DFT results

Task: estimate the DFT-PBE result for orthorhombic Ga1 Ta1 (No. 59) (at the lattice parameters of TiTa).
Answer: D(E) averaged from about 0.4 eV below to about 0.4 eV above EF 0.675 states/eV per atom

Q: What does DFT-PBE give for RuCoNi2Si8 (P2/m) (-2.4% biaxial strain in the (001) plane)?
A: The D(E) averaged from about 0.4 eV below to about 0.4 eV above EF is 0.281 states/eV per atom, the strain energy per atom is 11.82 meV atom⁻¹ and the average of the two in-plane principal stresses (tension taken as positive) is -6.074 GPa.

Task: estimate the DFT-r2SCAN result for Zr3NbO8 (Pmmm) (remark: doubtful).
Answer: D(E) averaged from about 0.4 eV below to about 0.4 eV above EF 0.330 states/eV per atom

Task: estimate the DFT (LDA) result for trigonal C6 Mo1 Nb3 Ta2 (No. 156).
Answer: D(E) averaged from about 0.4 eV below to about 0.4 eV above EF 0.379 states/eV per atom

Q: What does DFT-r2SCAN give for Ru2Si (Pnma) (-1% biaxial strain in the (100) plane)?
A: The D(E) averaged from about 0.4 eV below to about 0.4 eV above EF is 0.734 states/eV per atom, the strain energy per atom is 3.941 meV atom⁻¹ and the average of the two in-plane principal stresses (tension taken as positive) is -4.861 GPa.

Q: What does DFT-r2SCAN give for monoclinic Co3 Pd2 Si10 (No. 12) (at the lattice parameters of Co3Ni2Si10)?
A: The D(E) averaged from about 0.4 eV below to about 0.4 eV above EF is 0.179 states/eV per atom.

In experiments on F3 Fe1 K1 (perovskite, Pm-3m), the ordered moment is 4.4 μB (for Fe, neutron diffraction).
Q: What does DFT (LDA) give for tetragonal F3 Fe1 K1 (No. 123)?
A: The D(E) averaged from about 0.4 eV below to about 0.4 eV above EF is 0.662 states/eV per atom and the highest spin magnetic moment among all atomic sites is 3.557 μ_B.

Q: What does DFT (LDA) give for orthorhombic Nb1 S8 W3 (No. 44) (under biaxial strain of -2% in the (010) plane)?
A: The D(E) averaged from about 0.4 eV below to about 0.4 eV above EF is 0.278 states/eV per atom.

Task: estimate the AM05 result for hexagonal Mn3 Si1 W2 (No. 194) (uniaxial strain ε = -1.2% along [0001]).
Answer: D(E) averaged from about 0.4 eV below to about 0.4 eV above EF 1.111 states/eV per atom, DOS spin polarization near EF 27.88 % and highest spin magnetic moment among all atomic sites 1.131 μ_B

Q: What does DFT-PBE give for hexagonal Co5 Ge3 Ni2 Si1 (No. 187)?
A: The D(E) averaged from about 0.4 eV below to about 0.4 eV above EF is 0.850 states/eV per atom, the DOS spin polarization near EF is -25.58 % and the highest spin magnetic moment among all atomic sites is 0.889 μ_B.

Task: estimate the DFT-PBEsol result for orthorhombic O3 S6 Te1 W2 (No. 65).
Answer: D(E) averaged from about 0.4 eV below to about 0.4 eV above EF 0.461 states/eV per atom

Task: estimate the DFT-PBEsol result for hexagonal C2 Ta1 V1 (No. 174) (external pressure of 20 GPa) (remark: doubtful: the average over energy may be far from the value at the Fermi level itself, and can even change the other way).
Answer: D(E) averaged from about 0.4 eV below to about 0.4 eV above EF 0.433 states/eV per atom